First-principles data

Within r²SCAN+rVV10, MoOCl4 adsorbed on clean (100) surface of TiC (slab cell with a surface area of 1.21 nm²) is found to have a d(Mo_ads–C_surf), shortest of 2.06 Å, a d(Cl_ads–Ti_surf), shortest of 2.42 Å, a d(O_ads–Ti_surf), shortest of 2.07 Å, a percentage elongation of the most stretched Mo-Cl bond of the adsorbate of 14 % and a net Bader charge of the adsorbed molecule of -1.00 e.